DFT results

[HISS] V_N+Cl near the SiO₂-on-Si₃N₄ interface, in the amorphous SiO₂, 1.1 Å away from interface 1 (remark: one site in one model; the same calculation in HSE06 missed its lab check): (+2/0) charge transition level above the a-Si₃N₄ VBM = 2.60 eV